Compound, Space group, Case, Method, Remark, Total magnetic moment per atom [μ_B/atom], expt.
NaCoFeF6, P42nm, -, PBE+U, -, 0.22, -
Co3Cr3B, Fd-3m, -, GGA-PBE, -, 0.00, -
SrScFeO4, P212121, -, r²SCAN, -, 0.00, -
NiCdO2, R-3m, -, DFT-LDA, -, 0.49, -
ZnFe4Li3O8, P-1, -, PBE+U, -, 0.06, -
Mn3YCa2O7, Pmmm, -, r²SCAN, -, 0.95, -
RuCaO2Se, P4/mmm, at 15 GPa, GGA-PBEsol, doubtful, 0.00, -
MnFe2O4, F-43m, -, HSE, -, 1.43, "MnFe2O4 (spinel, Fd-3m): saturation moment per atom = 0.714 μB"
Fe4MnW, P6_3mc, -, rSCAN, -, 1.86, -
NiLa4LiO8, Cmmm, -, PBE+U, -, 0.07, -
MnCr2K2O7, P2_1, -, PBE+U, -, 0.00, -
YCrO3, Pnma, +3.6% shear strain between [100] and [001], mBJ, not the ground state, 0.60, -
AlGa2Gd, R-3m, -, PBE+U, -, 0.00, -
RuPdPtCo, Pmmm, -, GGA-PBEsol, -, 0.78, -
Mn2PF, Pm, -, HSE, -, 0.00, -
ReV3Zr9Si, P6_3/mmc, -, GGA-PBE, -, 0.00, -
NbVO4, I-4m2, spins ferromagnetic, GGA-PBE, -, 0.31, -
TaRuO4, P2_1/c, -, GGA-PBEsol, -, 0.10, -
Fe2AgF6, P42nm, -, r²SCAN, -, 0.07, -
NbVBa2O6, P4/mmm, +1.5% uniaxial strain along [001], MS2, -, 0.18, -
CuMnSb, I-4m2, +2% uniaxial strain along [110], GGA-PBE, -, 0.00, -
Sn4Mn6ZrGe2, P6/mmm, -, GGA-PBE, -, 0.00, -
Cu2CrNiO4, P2/c, -, PBE+U, -, 0.50, -
Cu4Ni3, I4/mmm, at 4 GPa, GGA-PBEsol, -, 0.11, -